{"formula": "adsorbate-free Rh(111)", "case": "surface Rh atom (bonded to 9 Rh, and to Ta of the adsorbate; 0.1 Å above the adsorbate-free surface's top heavy atom) beside the adsorbed product of the step TaCl5 → TaCl4* + Cl*, coverage 1.01 × 10¹⁴ cm⁻²", "xc": "r2SCAN+rVV10", "remark": "the product may have lower forms", "min. Rh-Rh bond distance [Å]": 2.64, "longest Rh–Rh bond length [Å]": 2.78, "Rh–Ta bond length to the adsorbate [Å]": 2.33}